Formula	Symmetry	Case	Theory	Result
monoclinic Ti₃CN₂	C2/c, #15	-	r2SCAN	r2SCAN plasma frequency 5.63 eV; line resistivity at 8 nm linewidth and 300 K (square cross-section, r2SCAN) 25.9 micro-ohm cm; phonon-limited resistivity at 77 K from the Ziman formula (r2SCAN) 0.81 micro-ohm cm; electron transport lifetime τtr at 300 K (Drude model, r2SCAN) 9.6 fs; temperature coefficient of the phonon-limited resistivity at 300 K 0.485 % per K; resistivity ratio of the least conductive to the most conductive direction at the r2SCAN level 1.85
hexagonal Ni₉In₇Ga₂	P6̄2m, #189	-	r2SCAN	r2SCAN plasma frequency 5.09 eV; line resistivity at 8 nm linewidth and 300 K (square cross-section, r2SCAN) 7.5 micro-ohm cm; phonon-limited resistivity at 77 K from the Ziman formula (r2SCAN) 1.42 micro-ohm cm; electron transport lifetime τtr at 300 K (Drude model, r2SCAN) 21.3 fs; r2SCAN phonon-limited TCR at 300 K 0.360 % per K; resistivity anisotropy ρ_max/ρ_min 8.49
tetragonal Mg₄RhPt	I422, #97	spin-orbit: if heavy	the bands' velocities (r2SCAN, with PBEsol's spin-orbit correction)	r2SCAN plasma frequency 5.63 eV
rhombohedral Ge₃Te₄	R3̄m, #166	spin-orbit: if heavy	the bands' velocities (r2SCAN, with PBEsol's spin-orbit correction)	r2SCAN plasma frequency 3.79 eV
tetragonal MgIr₈Al₇	P4/mmm, #123	-	the bands' velocities (r2SCAN, with PBEsol's spin-orbit correction)	r2SCAN plasma frequency 4.28 eV
trigonal Pd₃Au₂Cd	P3̄m1, #164	-	r2SCAN	r2SCAN plasma frequency 5.39 eV; line resistivity at 8 nm linewidth and 300 K (square cross-section, r2SCAN) 10.5 micro-ohm cm; phonon-limited resistivity at 77 K from the Ziman formula (r2SCAN) 0.79 micro-ohm cm; electron momentum relaxation time at 300 K (Drude model) 44.1 fs; r2SCAN phonon-limited TCR at 300 K 0.345 % per K; resistivity ratio of the least conductive to the most conductive direction at the r2SCAN level 1.07
hexagonal ScTiNbB₆	P6mm, #183	-	r2SCAN	r2SCAN plasma frequency 3.65 eV; line resistivity at 8 nm linewidth and 300 K (square cross-section, r2SCAN) 30.5 micro-ohm cm; phonon-limited resistivity at 77 K from the Ziman formula (r2SCAN) 0.44 micro-ohm cm; electron transport lifetime τtr at 300 K (Drude model, r2SCAN) 33.6 fs; r2SCAN phonon-limited TCR at 300 K 0.533 % per K; resistivity ratio of the least conductive to the most conductive direction at the r2SCAN level 1.57
orthorhombic Hf₄C₃	Cmmm, #65	spin-orbit: if heavy	the bands' velocities (r2SCAN, with PBEsol's spin-orbit correction)	r2SCAN plasma frequency 3.29 eV
IrSn	P-62m	spin-orbit: if heavy	the bands' velocities (r2SCAN, with PBEsol's spin-orbit correction)	r2SCAN plasma frequency 5.36 eV
monoclinic CaAg₁₁Al	C2/m, #12	-	r2SCAN	r2SCAN plasma frequency 5.72 eV; line resistivity at 8 nm linewidth and 300 K (square cross-section, r2SCAN) 24.0 micro-ohm cm; phonon-limited resistivity at 77 K from the Ziman formula (r2SCAN) 2.04 micro-ohm cm; electron transport lifetime τtr at 300 K (Drude model, r2SCAN) 14.8 fs; r2SCAN phonon-limited TCR at 300 K 0.348 % per K; resistivity ratio of the least conductive to the most conductive direction at the r2SCAN level 1.39
rhombohedral LuScSbAs	R3m, #160	spin-orbit: if heavy	the bands' velocities (r2SCAN, with PBEsol's spin-orbit correction)	r2SCAN plasma frequency 2.57 eV
rhombohedral Hf₃Be₄C₅	R3̄m, #166	-	r2SCAN	r2SCAN plasma frequency 3.09 eV; line resistivity at 8 nm linewidth and 300 K (square cross-section, r2SCAN) 60.3 micro-ohm cm; phonon-limited resistivity at 77 K from the Ziman formula (r2SCAN) 7.21 micro-ohm cm; electron transport lifetime τtr at 300 K (Drude model, r2SCAN) 9.2 fs; temperature coefficient of the phonon-limited resistivity at 300 K 0.410 % per K; resistivity ratio of the least conductive to the most conductive direction at the r2SCAN level 7.46
monoclinic TiV₂C₃	C2/m, #12	-	r2SCAN	r2SCAN plasma frequency 4.55 eV; line resistivity at 8 nm linewidth and 300 K (square cross-section, r2SCAN) 45.4 micro-ohm cm; phonon-limited resistivity at 77 K from the Ziman formula (r2SCAN) 3.28 micro-ohm cm; electron transport lifetime τtr at 300 K (Drude model, r2SCAN) 6.1 fs; r2SCAN phonon-limited TCR at 300 K 0.443 % per K; resistivity anisotropy ρ_max/ρ_min 1.34
ScHfPd6	Fm-3m	spin-orbit: if heavy	the bands' velocities (r2SCAN, with PBEsol's spin-orbit correction)	r2SCAN plasma frequency 3.88 eV
rhombohedral Mg₂Ti₃WN₆	R3m, #160	spin-orbit: if heavy	the bands' velocities (r2SCAN, with PBEsol's spin-orbit correction)	r2SCAN plasma frequency 2.79 eV
orthorhombic SmNiB₄	Cmmm, #65	-	r2SCAN	r2SCAN plasma frequency 3.55 eV; line resistivity at 8 nm linewidth and 300 K (square cross-section, r2SCAN) 34.2 micro-ohm cm; phonon-limited resistivity at 77 K from the Ziman formula (r2SCAN) 1.62 micro-ohm cm; electron transport lifetime τtr at 300 K (Drude model, r2SCAN) 13.5 fs; temperature coefficient of the phonon-limited resistivity at 300 K 0.514 % per K; resistivity ratio of the least conductive to the most conductive direction at the r2SCAN level 1.64
orthorhombic Sc₃GeTe₂	Immm, #71	spin-orbit: if heavy	the bands' velocities (r2SCAN, with PBEsol's spin-orbit correction)	r2SCAN plasma frequency 3.41 eV
DyBi	Fm-3m	-	r2SCAN	r2SCAN plasma frequency 2.26 eV; phonon contribution to the electrical resistivity at 77 K (Ziman formula) 4.78 micro-ohm cm; electron transport lifetime τtr at 300 K (Drude model, r2SCAN) 38.9 fs; r2SCAN phonon-limited TCR at 300 K 0.347 % per K; resistivity ratio of the least conductive to the most conductive direction at the r2SCAN level 1.00; r2SCAN electron-phonon resistivity at 300 K in the lowest-resistivity direction 24.51 micro-ohm cm
cubic ordered Hf₀.₇₅Ti₀.₂₅Ru	Im3̄m, #229	spin-orbit: if heavy	the bands' velocities (r2SCAN, with PBEsol's spin-orbit correction)	r2SCAN plasma frequency 4.16 eV
monoclinic Sc₆Ir₂O	P2₁/c, #14	-	r2SCAN	r2SCAN plasma frequency 1.71 eV; line resistivity at 8 nm linewidth and 300 K (square cross-section, r2SCAN) 230.1 micro-ohm cm; phonon-limited resistivity at 77 K from the Ziman formula (r2SCAN) 41.21 micro-ohm cm; electron momentum relaxation time at 300 K (Drude model) 7.4 fs; r2SCAN phonon-limited TCR at 300 K 0.357 % per K; resistivity ratio of the least conductive to the most conductive direction at the r2SCAN level 1.46
tetragonal DyNiCuSi₂	P4/nmm, #129	-	r2SCAN	r2SCAN plasma frequency 4.89 eV; line resistivity at 8 nm linewidth and 300 K (square cross-section, r2SCAN) 22.3 micro-ohm cm; phonon-limited resistivity at 77 K from the Ziman formula (r2SCAN) 2.03 micro-ohm cm; electron transport lifetime τtr at 300 K (Drude model, r2SCAN) 14.0 fs; r2SCAN phonon-limited TCR at 300 K 0.381 % per K; resistivity ratio of the least conductive to the most conductive direction at the r2SCAN level 1.70
TaPt2	Cmcm	spin-orbit: if heavy	the bands' velocities (r2SCAN, with PBEsol's spin-orbit correction)	r2SCAN plasma frequency 4.08 eV
tetragonal Pd₂CuSn	P4/mmm, #123	spin-orbit: if heavy	the bands' velocities (r2SCAN, with PBEsol's spin-orbit correction)	r2SCAN plasma frequency 6.40 eV
PtZn4	I4/m	-	r2SCAN	r2SCAN plasma frequency 6.70 eV; line resistivity at 8 nm linewidth and 300 K (square cross-section, r2SCAN) 21.3 micro-ohm cm; phonon-limited resistivity at 77 K from the Ziman formula (r2SCAN) 2.09 micro-ohm cm; electron transport lifetime τtr at 300 K (Drude model, r2SCAN) 10.3 fs; r2SCAN phonon-limited TCR at 300 K 0.348 % per K; resistivity anisotropy ρ_max/ρ_min 1.10